crystal & symmetry & method & result \\
\hline
cubic BaTaO$_{3}$ & Pm-3m, no. 221 & r2SCAN meta-GGA & number of electrons in occupied 5p states per Ba atom 5.9; barium 5p band centre (filled states only, Fermi level at zero) -14.57 eV; number of electrons in occupied 5d states per Ta atom 2.8; tantalum 5d band centre (filled states only, Fermi level at zero) -5.52 eV; number of electrons in occupied 2p states per O atom 5.0; oxygen 2p band centre (filled states only, Fermi level at zero) -6.42 eV \\
cubic rubidium trifluorocadmate & Pm-3m, no. 221 & r2SCAN meta-GGA & number of electrons in occupied 4p states per Rb atom 6.0; barycentre of the filled part of the Rb 4p band referenced to the valence band edge E$_{v}$ -8.20 eV; number of electrons in occupied 4d states per Cd atom 9.9; barycentre of the filled part of the Cd 4d band referenced to the valence band edge E$_{v}$ -5.21 eV; number of electrons in occupied 2p states per F atom 5.8; barycentre of the filled part of the F 2p band referenced to the valence band edge E$_{v}$ -2.03 eV \\
tetragonal BaAg$_{4}$Br$_{6}$ & I-42m, no. 121 & r²SCAN+rVV10 & number of electrons in occupied 4d states per Ag atom 9.9; barycentre of the filled part of the Ag 4d band referenced to the valence band edge E$_{v}$ -2.43 eV; number of electrons in occupied 5p states per Ba atom 6.0; barycentre of the filled part of the Ba 5p band referenced to the valence band edge E$_{v}$ -12.33 eV; number of electrons in occupied 4p states per Br atom 5.6; barycentre of the filled part of the Br 4p band referenced to the valence band edge E$_{v}$ -2.43 eV \\
hexagonal Nb$_{4}$InB$_{2}$As & P-6m2, no. 187 & r2SCAN meta-GGA & number of electrons in occupied 2p states per B atom 2.4; boron 2p band centre (filled states only, Fermi level at zero) -2.92 eV; number of electrons in occupied 4s states per As atom 1.5; arsenic 4s band centre (filled states only, Fermi level at zero) -11.70 eV; number of electrons in occupied 4p states per As atom 3.5; arsenic 4p band centre (filled states only, Fermi level at zero) -3.73 eV \\
cubic ScFeZn$_{4}$ & F-43m, no. 216 & r2SCAN meta-GGA & number of electrons in occupied 3d states per Sc atom 2.3; scandium 3d band centre (filled states only, Fermi level at zero) -1.88 eV; number of electrons in occupied 3d states per Fe atom 6.8; iron 3d band centre (filled states only, Fermi level at zero) -2.41 eV; number of electrons in occupied 3d states per Zn atom 10; zinc 3d band centre (filled states only, Fermi level at zero) -7.80 eV \\
monoclinic MnZr$_{2}$TaO$_{8}$ & C2/m, no. 12 & r²SCAN+U & number of electrons in occupied 3d states per Mn atom 4.9; barycentre of the filled part of the Mn 3d band referenced to the valence band edge E$_{v}$ -3.57 eV; number of electrons in occupied 4d states per Zr atom 1.7; barycentre of the filled part of the Zr 4d band referenced to the valence band edge E$_{v}$ -3.83 eV; number of electrons in occupied 5d states per Ta atom 2.3; barycentre of the filled part of the Ta 5d band referenced to the valence band edge E$_{v}$ -4.36 eV \\
Ti5AuGa2 & I4/mcm & r2SCAN meta-GGA & number of electrons in occupied 3d states per Ti atom 2.9; titanium 3d band centre (filled states only, Fermi level at zero) -1.30 eV; number of electrons in occupied 5d states per Au atom 9.4; gold 5d band centre (filled states only, Fermi level at zero) -5.39 eV; number of electrons in occupied 4s states per Ga atom 1.2; gallium 4s band centre (filled states only, Fermi level at zero) -6.62 eV \\
Y2GaGe & Amm2 & r2SCAN meta-GGA & number of electrons in occupied 4s states per Ge atom 1.3; germanium 4s band centre (filled states only, Fermi level at zero) -8.66 eV; number of electrons in occupied 4p states per Ge atom 3.0; germanium 4p band centre (filled states only, Fermi level at zero) -2.53 eV \\
Sc6Ni18Ge11 & Immm & r2SCAN meta-GGA & number of electrons in occupied 3d states per Sc atom 2.0; scandium 3d band centre (filled states only, Fermi level at zero) -2.62 eV; number of electrons in occupied 3d states per Ni atom 8.9; nickel 3d band centre (filled states only, Fermi level at zero) -2.19 eV; number of electrons in occupied 4s states per Ge atom 1.4; germanium 4s band centre (filled states only, Fermi level at zero) -9.79 eV \\
orthorhombic Ba$_{5}$(BO$_{3}$)$_{3}$Br & C222$_{1}$, no. 20 & r2SCAN meta-GGA & number of electrons in occupied 4p states per Br atom 5.8; barycentre of the filled part of the Br 4p band referenced to the valence band edge E$_{v}$ -2.23 eV \\
K4La3ScS8 & R-3m & r²SCAN+rVV10 & number of electrons in occupied 3p states per S atom 4.9; barycentre of the filled part of the S 3p band referenced to the valence band edge E$_{v}$ -1.15 eV \\
monoclinic Pb$_{2}$SiS$_{4}$ (lead thiosilicate) & P2$_{1}$/c, no. 14 & r2SCAN meta-GGA & number of electrons in occupied 6s states per Pb atom 1.9; barycentre of the filled part of the Pb 6s band referenced to the valence band edge E$_{v}$ -6.68 eV; number of electrons in occupied 6p states per Pb atom 1.4; number of electrons in occupied 3p states per Si atom 2.2; number of electrons in occupied 3p states per S atom 4.7; barycentre of the filled part of the S 3p band referenced to the valence band edge E$_{v}$ -2.02 eV \\
orthorhombic Y$_{2}$Mn$_{3}$Ge$_{5}$ & Ibam, no. 72 & r2SCAN meta-GGA & number of electrons in occupied 4d states per Y atom 2.2; yttrium 4d band centre (filled states only, Fermi level at zero) -2.90 eV; number of electrons in occupied 3d states per Mn atom 5.8; manganese 3d band centre (filled states only, Fermi level at zero) -2.72 eV; number of electrons in occupied 4s states per Ge atom 1.4; germanium 4s band centre (filled states only, Fermi level at zero) -9.09 eV \\
orthorhombic YNbPt$_{2}$Sn$_{2}$ & Pmn2$_{1}$, no. 31 & r2SCAN meta-GGA & number of electrons in occupied 4d states per Y atom 2.2; barycentre of the filled part of the Y 4d band referenced to the valence band edge E$_{v}$ -2.39 eV; number of electrons in occupied 4d states per Nb atom 4.1; barycentre of the filled part of the Nb 4d band referenced to the valence band edge E$_{v}$ -2.47 eV; number of electrons in occupied 5d states per Pt atom 8.9; barycentre of the filled part of the Pt 5d band referenced to the valence band edge E$_{v}$ -3.94 eV \\
triclinic C$_{14}$H$_{20}$ClIrN$_{2}$S & P-1, no. 2 & r²SCAN+rVV10 & number of electrons in occupied 2p states per C atom 2.8; barycentre of the filled part of the C 2p band referenced to the valence band edge E$_{v}$ -5.52 eV; number of electrons in occupied 3p states per S atom 4.3; barycentre of the filled part of the S 3p band referenced to the valence band edge E$_{v}$ -2.78 eV; number of electrons in occupied 3p states per Cl atom 5.5; barycentre of the filled part of the Cl 3p band referenced to the valence band edge E$_{v}$ -2.87 eV \\
orthorhombic MgCd$_{2}$O$_{3}$ & Cmc2$_{1}$, no. 36 & r2SCAN meta-GGA & number of electrons in occupied 4d states per Cd atom 9.9; barycentre of the filled part of the Cd 4d band referenced to the valence band edge E$_{v}$ -6.19 eV; number of electrons in occupied 2p states per O atom 5.4; barycentre of the filled part of the O 2p band referenced to the valence band edge E$_{v}$ -1.57 eV \\
orthorhombic CsCa$_{2}$Br$_{5}$ & Immm, no. 71 & r²SCAN+rVV10 & number of electrons in occupied 5p states per Cs atom 6.0; barycentre of the filled part of the Cs 5p band referenced to the valence band edge E$_{v}$ -6.98 eV; number of electrons in occupied 4p states per Br atom 5.7; barycentre of the filled part of the Br 4p band referenced to the valence band edge E$_{v}$ -1.59 eV \\
tetragonal Ca$_{2}$ScPt$_{7}$As$_{3}$ & I-4m2, no. 119 & r2SCAN meta-GGA & number of electrons in occupied 4p states per As atom 3.9; arsenic 4p band centre (filled states only, Fermi level at zero) -4.55 eV \\
rhombohedral La$_{6}$CoIn$_{2}$Ga & R-3, no. 148 & r2SCAN meta-GGA & number of electrons in occupied 4p states per Ga atom 2.0; gallium 4p band centre (filled states only, Fermi level at zero) -1.50 eV \\
cubic ErTl$_{3}$ & Pm-3m, no. 221 & r2SCAN meta-GGA & number of electrons in occupied 5d states per Er atom 2.1; erbium 5d band centre (filled states only, Fermi level at zero) -2.24 eV; number of electrons in occupied 6s states per Tl atom 1.3; thallium 6s band centre (filled states only, Fermi level at zero) -6.31 eV; number of electrons in occupied 6p states per Tl atom 1.8; thallium 6p band centre (filled states only, Fermi level at zero) -3.00 eV \\
triclinic SrMoON$_{2}$ & P1, no. 1 & r2SCAN meta-GGA & number of electrons in occupied 4d states per Mo atom 3.7; barycentre of the filled part of the Mo 4d band referenced to the valence band edge E$_{v}$ -4.26 eV; number of electrons in occupied 2p states per O atom 5.0; barycentre of the filled part of the O 2p band referenced to the valence band edge E$_{v}$ -3.12 eV; number of electrons in occupied 2p states per N atom 4.1; barycentre of the filled part of the N 2p band referenced to the valence band edge E$_{v}$ -2.78 eV \\
HgPo & Fm-3m & r²SCAN+rVV10 & number of electrons in occupied 5d states per Hg atom 9.9; mercury 5d band centre (filled states only, Fermi level at zero) -7.14 eV; number of electrons in occupied 6p states per Po atom 4.6; polonium 6p band centre (filled states only, Fermi level at zero) -2.49 eV \\
orthorhombic EuAuIn$_{2}$ & Cmcm, no. 63 & r2SCAN meta-GGA & number of electrons in occupied 5s states per In atom 1.1; indium 5s band centre (filled states only, Fermi level at zero) -5.74 eV; number of electrons in occupied 5p states per In atom 2.1; indium 5p band centre (filled states only, Fermi level at zero) -2.79 eV \\
tetragonal MoFeNi$_{2}$ & I4/mmm, no. 139 & r2SCAN meta-GGA & number of electrons in occupied 4d states per Mo atom 5.5; molybdenum 4d band centre (filled states only, Fermi level at zero) -3.30 eV; number of electrons in occupied 3d states per Fe atom 6.6; iron 3d band centre (filled states only, Fermi level at zero) -3.16 eV; number of electrons in occupied 3d states per Ni atom 8.8; nickel 3d band centre (filled states only, Fermi level at zero) -2.48 eV \\